| Compound | Space group | System | Method | Remark | Extrinsic diffusion activation energy (fixed vacancy concentration) [eV] |
|---|---|---|---|---|---|
| TaB2 | P6/mmm | In migration by the vacancy mechanism, on Ta's site, paired with a vacancy of Ta | RPBE on r2SCAN geometries | the same calculation in r2SCAN missed its lab check | 5.29 |